Computed values

We ran DFT (r2SCAN) on the CMn2Zn(11-20) surface in R3m (5.6 Å film) (remark: doubtful) and found that its surface energy σ is 1.9 J/m².

We ran DFT (PBEsol) on the AlMoRu2(110) surface in P4/mmm (6.3 Å film) and found that its surface energy σ is 2.7 J/m².

When the Mo4NbW2(100) surface in I4mm (4.7 Å film) is calculated with DFT (r2SCAN) (remark: doubtful: the cell's symmetry or starting geometry may have kept it from a lower structure), the surface energy σ is 3.7 J/m².

When the ordered In0.6Al0.4Sb(100) surface in I-4m2 (9.0 Å film) is calculated with DFT (PBEsol), the surface energy σ is 0.5 J/m².